| formula | case | theory | shortest bond from adsorbate Ru to surface Ru [Å] | shortest bond from adsorbate C to surface Ru [Å] | shortest bond from adsorbate H to surface Ru [Å] | longest Ru-C bond length within the adsorbate [Å] | longest C-H bond length within the adsorbate [Å] | longest C-C bond length within the adsorbate [Å] |
|---|---|---|---|---|---|---|---|---|
| Ru(cyclo[C(CH(CH2)(CH3))CHCHC(CH3)CHCH])(chd) adsorbed on Ru(10-15) | chd: 1,3-cyclohexadiene | rev-vdW-DF2 | 2.42 | 2.13 | 1.91 | 2.20 | 1.17 | 1.54 |